Formula, Method, Remark, Result
tetragonal CdZnTe2(100) [zincblende (110)] grown on hexagonal WSe2(0001), r2SCAN+rVV10, -, work per unit area to separate the interface into two free surfaces 0.216 J/m2; d_min (film–substrate) 3.50 Å; interfacial dipole shift 0.0278 eV
Fm-3m HoTe(100) on Pnma Mg2SiO4(100), r2SCAN+rVV10, this method failed a lab check: work of separation, work per unit area to separate the interface into two free surfaces 0.571 J/m2
orthorhombic RuB2(001) grown on cubic TiN(100), r2SCAN+rVV10, -, work per unit area to separate the interface into two free surfaces 3.05 J/m2; d_min (film–substrate) 2.13 Å; contact potential difference Φ(RuB2) − Φ(TiN) 0.661 eV
"P213 FeSi(100) on Fm-3m ZrO2(111), fit 2", r2SCAN+rVV10, -, work per unit area to separate the interface into two free surfaces 1.67 J/m2; d_min (film–substrate) 1.72 Å; interfacial dipole shift 0.105 eV
body-centered cubic Li(100) grown on cubic PtAl(100), r2SCAN+rVV10, -, work per unit area to separate the interface into two free surfaces 2.11 J/m2; d_min (film–substrate) 2.52 Å; contact potential difference Φ(Li) − Φ(PtAl) -1.50 eV
face-centered cubic Pt(100) grown on tetragonal CaHI(001), r2SCAN+rVV10, this method failed a lab check: work of separation, work per unit area to separate the interface into two free surfaces 0.759 J/m2
"P63mc BeO(10-10) on Fd-3m Ge(111), fit 2", r2SCAN+rVV10, -, work per unit area to separate the interface into two free surfaces 0.542 J/m2; d_min (film–substrate) 2.18 Å; interfacial dipole shift -0.859 eV
"3C-Ag(110) grown on cubic CdSe(110), lattice match 2", r2SCAN+rVV10, this method failed a lab check: work of separation, work per unit area to separate the interface into two free surfaces 0.954 J/m2
cubic TiN(100) grown on trigonal BaZnO2(01-12), r2SCAN+rVV10, this method failed a lab check: work of separation, work per unit area to separate the interface into two free surfaces 1.27 J/m2
trigonal Sc2C(01-11) grown on tetragonal BaS3(100), r2SCAN+rVV10, this method failed a lab check: work of separation, work per unit area to separate the interface into two free surfaces 2.99 J/m2
trigonal La2O3(0001) grown on TiO2(101) (I41/amd), r2SCAN+rVV10, -, work per unit area to separate the interface into two free surfaces 1.61 J/m2; d_min (film–substrate) 1.84 Å; interfacial dipole shift -1.42 eV
R-3m KHoS2(0001) on C2/m Al2O3(100), r2SCAN+rVV10, -, work per unit area to separate the interface into two free surfaces 0.205 J/m2; d_min (film–substrate) 2.85 Å; interfacial dipole shift -0.312 eV
"3C-Ag(100) grown on rhombohedral Ca2AsI(10-14), lattice match 3", r2SCAN+rVV10, this method failed a lab check: work of separation, work per unit area to separate the interface into two free surfaces 0.928 J/m2
orthorhombic PtSi(011) grown on face-centered cubic Al(100), r2SCAN+rVV10, -, work per unit area to separate the interface into two free surfaces 2.07 J/m2; d_min (film–substrate) 2.39 Å; contact potential difference Φ(PtSi) − Φ(Al) 0.701 eV
tetragonal Ba2ZnN2(110) grown on cubic ZnTe(110), r2SCAN+rVV10, -, work per unit area to separate the interface into two free surfaces 0.732 J/m2; d_min (film–substrate) 2.02 Å; interfacial dipole shift -2.09 eV
rhombohedral NaTlO2(10-14) grown on rhombohedral BaTiO3(11-20), r2SCAN+rVV10, -, work per unit area to separate the interface into two free surfaces 0.871 J/m2; d_min (film–substrate) 1.77 Å; interfacial dipole shift -1.39 eV
tetragonal FePd(001) grown on L12 NbRh3(100), r2SCAN+rVV10, -, work per unit area to separate the interface into two free surfaces 5.67 J/m2; d_min (film–substrate) 2.59 Å; contact potential difference Φ(FePd) − Φ(NbRh3) -0.177 eV
3C-Ag(100) grown on trirutile ZnSb2O6(100), r2SCAN+rVV10, this method failed a lab check: work of separation, work per unit area to separate the interface into two free surfaces 1.19 J/m2
"tetragonal SmSF(001) grown on cubic Ge(110), lattice match 2", r2SCAN+rVV10, -, work per unit area to separate the interface into two free surfaces 0.739 J/m2; d_min (film–substrate) 2.47 Å; interfacial dipole shift 0.0296 eV
bilayer Pd2TlSe3, r2SCAN+rVV10, -, energy per unit area required to separate the layers 0.523 J/m2; interlayer shear stiffness 32.8 GPa/nm; van der Waals gap (nucleus to nucleus) 1.64 Å
R32 Ni3Se2(10-11) on Im-3m V(100), r2SCAN+rVV10, -, work per unit area to separate the interface into two free surfaces 3.76 J/m2; d_min (film–substrate) 2.44 Å; contact potential difference Φ(Ni3Se2) − Φ(V) 0.809 eV
face-centered cubic Al(110) grown on cubic PtSn2(110), r2SCAN+rVV10, -, work per unit area to separate the interface into two free surfaces 1.47 J/m2; d_min (film–substrate) 2.52 Å; contact potential difference Φ(Al) − Φ(PtSn2) -0.337 eV
Fm-3m Ag(100) on Pnma Mg2SiO4(100), r2SCAN+rVV10, this method failed a lab check: work of separation, work per unit area to separate the interface into two free surfaces 0.843 J/m2
tetragonal ZnGa2Se4(100) grown on tetragonal RbAlF4(001), r2SCAN+rVV10, -, work per unit area to separate the interface into two free surfaces 0.103 J/m2; d_min (film–substrate) 3.42 Å; interfacial dipole shift 0.207 eV